* HfMn6Sn6 in P6/mmm, spins alternating (10-11) planes: MS2 total magnetic moment per atom 0.00 μ_B/atom
* CdAl4 in R-3m: SevenNet-l3i5 (machine-learned potential) volume 18.4 Å³ per atom
* VNbRu2N4 in Cm: RPBE calculated bandgap 0.00 eV
* ordered Hf0.5Zr0.5Sn0.5Ge0.5O4 in I-4: MACE-MPA-0 (machine-learned potential) stiffness matrix element C11 295.9 GPa, stiffness matrix element C12 227.3 GPa, stiffness matrix element C13 120.3 GPa, stiffness matrix element C33 288.0 GPa, stiffness matrix element C44 21.15 GPa
* Ga6HfNb in C2/m: PET-MAD-S 1.6 (machine-learned potential) softest optical mode frequency at q = 0 (negative if unstable) 73.80 1/cm
* Zr5HfN6 in Cm: PET-MAD-S 1.6 (machine-learned potential) bulk modulus B0 239 GPa
* PbSiBi2 in R3m: DFT (LDA) crystal density 9.789 g/cm3, nearest-neighbor distance averaged over all atoms 2.936 Å, unit-cell parameter a 3.828 Å, c-axis length 26.20 Å, average Si-site bond length (6 nearest neighbors) 2.855 Å
* Sn3S5Se in P3m1: PET-OMAD-S+D3(BJ) (machine-learned potential) stiffness matrix element C44 16.12 GPa, Hill-averaged Poisson ratio 0.260
* Ca2AlSb in Amm2: DFT (LDA) polycrystalline transverse sound velocity 2.797 km s⁻¹, θD^el 308.8 K
* AgCrSSe in R3m, at 6 GPa: PBEsol+U max. atomic spin moment ms 3.099 μ_B
* ZnK4P2 in C2221, +4.5% biaxial strain parallel to (001): PET-OMAD-S+D3(BJ) (machine-learned potential) strain energy 15.51 meV atom⁻¹, mean in-plane stress σ∥ (positive = tensile) 1.807 GPa
* ordered Hf0.5Ti0.5N in Cm: SevenNet-0 (machine-learned potential) formation energy -1.80 eV/atom
* PbHfO2S in P4/mmm, at 3 GPa: optB86b-vdW conduction-band effective mass 0.17 m_0
* ordered In0.25Al0.75As in Amm2: PET-OMat-S+D3(BJ) (machine-learned potential) formation energy -0.33 eV/atom
* SnS in P63mc: DFT (PBE) (remark: doubtful: it includes the strain energy of another functional's geometry) total energy with respect to the Pnma structure 132.2 meV atom⁻¹
* In4GaBAs6 in Cm: PET-OMAD-S (machine-learned potential) bulk modulus B0 61 GPa